[r2SCAN+rVV10] ordered CdSnAs0.5P1.5 (C2, No. 5), small electron polaron (remark: no self-trapped carrier was found): trapping energy = 0.00 eV
[r2SCAN+rVV10] C10H8N6Se2Zn (Cmce, No. 64), (001) surface, Se-terminated, with 2 H, C2N2 (out of C2N3), C, C4H4, C2N3, 2 H and Zn beneath, from the bulk band edges: electron affinity = 4.1 eV
[r²SCAN] stannite-type CFTSe, (001) surface, terminated by half a layer of Cu, with 2 Se beneath, from the bulk band edges: electron affinity = 4.6 eV
[r²SCAN] Co0.5Fe0.5Al (Pm-3m), random alloy: mixing energy = 18.6 meV/atom, interaction parameter = 0.149 eV per shared site, density = 5.98 g/cm³, volume above Vegard's law = -2.5 %
[r2SCAN+rVV10] InGa2Te3 (C2/m, No. 12), self-trapped hole (STH) (remark: no self-trapped carrier was found): trapping energy = 0.00 eV
[r2SCAN+rVV10] strontium bromide (Pnma, No. 62), (100) surface, Br-terminated, with Br and Sr beneath: tensile surface stress averaged over directions = 0.3 N/m
[HSE06] CaPdP2O7 (Imma), Li on Ca's site: transition level above valence band (0/-1) = 0.14 eV, transition level below conduction band (0/-1) = 2.23 eV
[r²SCAN] LaY7O12 (I212121), neutral Y vacancy, site 4a at 0.78 0 0.25, Y-rich: unrelaxed formation energy = 15.62 eV, change of net moment = 1 μB
[r²SCAN] Cr0.75Ti0.25N (Fm-3m), random alloy: mean nearest neighbour distances (Cr–N) = 2.08 Å, mean nearest neighbour distances (Ti–N) = 2.10 Å
[HSE06] AuSbTe (C2/c), (110) surface, ending in AuTe over Sb, from the bulk band edges: electron affinity = 4.5 eV
[r2SCAN with HSE06 band edges] Bi2MgO4 (C2/m, No. 12), substitutional nitrogen impurity at the oxygen site (N_O), site 4i at 0.17 0 0.81: zero phonon line (electron capture at charge 0) = 2.06 eV, relaxation energy (electron capture at charge 0) = 0.91 eV, mean phonon energy (electron capture at charge 0) = 44 meV, lower bound on the Huang Rhys factor (electron capture at charge 0) = 20.8, classical barrier to nonradiative capture (electron capture at charge 0) = 0.37 eV, emission peak if radiative (electron capture at charge 0) = 1.15 eV
[r²SCAN] LaV2Al20 (Fd-3m), (100) surface, ending in half a plane of Al over 2 Al: work function = 4.1 eV
[r2SCAN with HSE06 band edges] Mg3Nb2O8 (Cmce, No. 64), substitutional fluorine impurity at the oxygen site (F_O), site 16g at 0.24 0.12 0.49, in the growth that favours it most (remark: further charges may be stable): formation energy with Fermi level in mid gap = 0.49 eV
[r²SCAN] BaZn5 (Cmcm, No. 63), (001) surface, terminated by half a layer of Zn, with BaZn3 beneath: tensile surface stress averaged over directions = 0.4 N/m
[r²SCAN] Ba2Nb6O15(TeO3)2 (C2/m), (20-1) surface, ending in half a plane of O over O: filled surface states above valence top = 0.28 eV, tensile surface stress averaged over directions = 0.0 N/m
[r2SCAN with HSE06 band edges] ordered Ga0.75Al0.25P (P-43m, No. 215), substitutional silicon impurity at the aluminum site (Si_Al): transition level above valence band (+1/0) = 2.25 eV, transition level below conduction band (+1/0) = 0.04 eV
[r2SCAN with HSE06 band edges] MgBe2S3 (Cc, No. 9), substitutional lithium impurity at the magnesium site (Li_Mg), in the growth that favours it most: formation energy with Fermi level in mid gap = -0.22 eV
[r²SCAN] corundum (aluminum oxide), silicon-zirconium pair (Si_Al–Zr_Al) (remark: some electrons of Si_Al–Zr_Al(-4) may be the host's own; some electrons of Si_Al(-3) may be the host's own): binding energy (positive if they attract) (Si_Al(-3) + Zr_Al(-1) → Si_Al–Zr_Al(-4)) = 2.07 eV
[r2SCAN with HSE06 band edges] delafossite cuprous aluminate (R-3m, No. 166), substitutional magnesium impurity at the copper site (Mg_Cu): unpaired electrons (charge +1) = 0.00, unpaired electrons (charge 0) = 1, unpaired electrons (charge -1) = 0.00
[r²SCAN] perovskite copper(II) selenite (Pnma, No. 62), (001) surface, O-terminated, with 2 O beneath, from the bulk band edges: electron affinity = 5.0 eV
[r²SCAN] Y5Al (P4/mmm, No. 123), (100) surface, terminated by half a layer of Y2Al, with 3 Y beneath: outer atoms move out from slab middle (Y) = -0.06 Å, outer atoms move out from slab middle (Al) = -0.31 Å
[r²SCAN] Ti2Ir2BiAs (Pm, No. 6): calculated least direct gap with spin-orbit coupling = 0.72 eV
[r²SCAN] monoclinic hafnia, carbon-tin pair (C_O–Sn_Hf) (remark: some electrons of C_O–Sn_Hf(-4) may be the host's own): binding energy (positive if they attract) (C_O(-2) + Sn_Hf(-2) → C_O–Sn_Hf(-4)) = -1.05 eV
[r²SCAN] Li2AlO(BO3) (P21/c), (100) surface, ending in O over Li, from the bulk band edges: ionization potential = 7.2 eV
[r²SCAN] C15 LaMg2 (Fd-3m, No. 227), (100) surface, terminated by half a layer of Mg, with La beneath: surface energy = 0.9 J/m²
[r²SCAN] Fe4AgAl5 (P4/mmm, No. 123), (100) surface, terminated by 5 Al, with Fe4Ag beneath: work function = 3.5 eV
[r²SCAN] HoFe2Ge2 (I4/mmm, No. 139), (101) surface, terminated by half a layer of Ho, with Fe beneath (remark: 4f moments left out): moment within spheres of topmost atoms (Fe) = 2.61 μB
[r²SCAN] La5Si3N9 (Cmce), (110) surface, ending in half a plane of La4N4 over La: outer atoms move out from slab middle (La) = -0.20 Å
[r²SCAN] CuAl2AsSe2 (I-4m2, No. 119), (001) surface, terminated by half a layer of Cu, with Se beneath: outer atoms move out from slab middle (Cu) = -1.22 Å
[r2SCAN with HSE06 band edges] CuAlSeS (I212121, No. 24), substitutional magnesium impurity at the aluminum site (Mg_Al): transition level above valence band (0/-1) = 0.15 eV, transition level below conduction band (0/-1) = 2.47 eV
[r2SCAN with HSE06 band edges] Na5Pr4Si4O16F (I-4, No. 82), substitutional phosphorus impurity at the silicon site (P_Si), in the growth that favours it most: formation energy with Fermi level at valence band top (charge +1) = -3.62 eV, formation energy with Fermi level at valence band top (charge -1) = 6.86 eV
[r2SCAN with HSE06 band edges] Y4Al2O9 (P21/c), interstitial Al, in the growth that favours it most (remark: further charges may be stable): formation energy with Fermi level in mid gap = -1.81 eV